formula & symmetry & case & method & remark & surface energy γ [J/m^2] & experiment \\
\hline
(100) Rh$_{3}$Te$_{2}$ surface & Cmcm, No. 63 & thickness t = 7.4 Å & PBE & doubtful: it includes the strain energy of another functional's geometry & 0.65 & - \\
(110) AuAlGa surface & F$\bar{4}$3m, No. 216 & thickness t = 4.3 Å & PBEsol+D3(BJ) & doubtful: it includes the strain energy of another functional's geometry & 1.46 & - \\
(110) MnRhP$_{4}$ surface & P2/m, No. 10 & thickness t = 7.3 Å & MACE-MPA-0 (machine-learned potential) & - & 1.03 & - \\
(001) pyrite-type NiS$_{2}$ surface & - & thickness t = 8.3 Å & MACE-MPA-0 (machine-learned potential) & - & 0.21 & - \\
FePtPd2Ni2 & C2 & (100) surface, 6.5 Å film & PBEsol & - & 1.85 & - \\
(100) MgIn$_{3}$ surface & I4/mmm, No. 139 & thickness t = 11.5 Å & PBE & - & 0.43 & - \\
(10$\bar{1}$0) WZ GaAs surface & - & thickness t = 17.5 Å & SevenNet-0 (machine-learned potential) & - & 0.48 & GaAs (zinc-blende, F-43m): surface energy 0.86 J/m² ((110) face) \\
Na₄SbVAs₄ & I222, no. 23 & (0 1 0) surface plane, 14.0 Å thick film & PET-MAD-S 1.6 (machine-learned potential) & - & 0.37 & - \\
(11$\bar{2}$0) GaAlAsSb surface & P3m1, No. 156 & thickness t = 8.3 Å & r2SCAN & doubtful: it includes the strain energy of another functional's geometry & 0.55 & - \\
(100) BiYO$_{2}$Te surface & I4mm, No. 107 & thickness t = 3.9 Å & MACE-MPA-0 (machine-learned potential) & - & 0.53 & - \\
(010) FeNiF$_{4}$ surface & Cmmm, No. 65 & thickness t = 6.7 Å & PBEsol & - & 0.38 & - \\
NiSi & Pmmn & (010) surface, 4.9 Å film & MACE-MPA-0 (machine-learned potential) & doubtful & 1.68 & - \\
(100) NiBiP surface & Pca2$_{1}$, No. 29 & thickness t = 9.0 Å & r2SCAN & doubtful: it includes the strain energy of another functional's geometry & 0.39 & - \\
beta-MgPd3 & Pm-3m & (111) surface, 9.0 Å film & WC & doubtful: it includes the strain energy of another functional's geometry & 1.44 & - \\
(110) skutterudite RhSb$_{3}$ surface & - & thickness t = 3.3 Å & LDA & - & 1.09 & - \\
(001) WGeSi surface & Cmcm, No. 63 & thickness t = 7.0 Å & PBE & - & 1.84 & - \\
(110) ordered Mg$_{0.75}$Zn$_{0.25}$O surface & P4/mmm, No. 123 & thickness t = 6.3 Å & SevenNet-l3i5 (machine-learned potential) & - & 0.77 & - \\
(11$\bar{2}$0) alpha-WC surface & - & thickness t = 8.8 Å & PBE & - & 3.77 & WC (P-6m2): mean surface energy 2.8 J/m² \\
(110) cubic BP surface & - & thickness t = 6.4 Å & PBEsol & doubtful: it includes the strain energy of another functional's geometry & 2.15 & - \\
CSi3 & R3m & (11-20) surface, 5.0 Å film & PBE & doubtful: it includes the strain energy of another functional's geometry & 1.03 & - \\
(11$\bar{2}$0) L11 NiCu surface & R$\bar{3}$m, No. 166 & thickness t = 7.4 Å & EAM (force field) & - & 2.78 & - \\
(110) zinc-blende CdSe surface & F$\bar{4}$3m, No. 216 & thickness t = 11.0 Å & PET-OMat-S+D3(BJ) (machine-learned potential) & - & 0.46 & - \\
silver subfluoride (Ag2F) & P-3m1 & (10-10) surface, 5.1 Å film & MACE-MPA-0 (machine-learned potential) & - & 0.48 & - \\
(001) MnFe$_{2}$ surface & Fmmm, No. 69 & thickness t = 5.9 Å & PBEsol & - & 2.96 & - \\
(001) Zr$_{2}$N surface & P4$_{2}$/mnm, No. 136 & thickness t = 6.6 Å & PBEsol & - & 2.45 & - \\
(11$\bar{2}$0) Zn$_{3}$S$_{2}$Se surface & P3m1, No. 156 & thickness t = 5.8 Å & PET-OMat-S (machine-learned potential) & - & 0.39 & - \\
CoAl3 & P4/mmm & (110) surface, 9.7 Å film & LDA & doubtful: it includes the strain energy of another functional's geometry & 1.84 & - \\
(11$\bar{2}$0) ordered Zr$_{0.5}$Ti$_{0.5}$N surface & P$\bar{6}$m2, No. 187 & thickness t = 6.1 Å & PBEsol & - & 2.73 & - \\
(010) ordered Ge$_{0.5}$Si$_{0.5}$O$_{2}$ surface & Cmmm, No. 65 & thickness t = 9.2 Å & r2SCAN & - & 1.36 & - \\
Cd₃SSeTe & Imm2, no. 44 & (1 0 0) surface plane, 6.6 Å thick film & PBE & - & 0.27 & - \\
(110) Nb$_{3}$NiZn surface & I4mm, No. 107 & thickness t = 9.3 Å & PBE & - & 1.81 & - \\
(010) BaAg$_{2}$TiS$_{4}$ surface & I222, No. 23 & thickness t = 3.5 Å & r²SCAN+SOC & doubtful: it includes the strain energy of another functional's geometry & 0.30 & - \\